formula & space group & case & functional & remark & ionization potential [eV] \\
\hline
rhombohedral Sr$_2$AgO$_2$Br & #166 & (11$\bar{2}$0) surface plane, 4.0 Å film & WC & - & 3.75 \\
orthorhombic GaAlSb$_2$ & #29 & (110) surface plane, 10.6 Å film & HSEsol & - & 4.62 \\
orthorhombic BeCdSe$_2$ & #33 & (100) surface plane, 10.1 Å film & DFT (PBEsol) & - & 5.87 \\
trigonal BaZn$_2$Sb$_2$ & #164 & (10$\bar{1}$1) surface plane, 10.5 Å film & hybrid DFT (HSE06) & - & 3.90 \\
hexagonal ScInS$_2$ & #194 & (11$\bar{2}$0) surface plane, 9.2 Å film & AM05 & - & 3.99 \\
ullmannite-type IrSbSe & #198 & (001) surface plane, 12.4 Å film & DFT (PBEsol) & - & 4.92 \\
silver indium diselenide (AgInSe$_2$) & - & thin (11$\bar{2}$0)-oriented layer, about 9 Å thick (on the ordered crystal's own axes) & hybrid DFT (HSE06) & doubtful: this k-mesh is coarse for a metal & 6.02 \\
rhombohedral Al$_3$B$_2$As$_5$ & #160 & (11$\bar{2}$0) surface plane, 7.5 Å film & rev-vdW-DF2 & - & 5.11 \\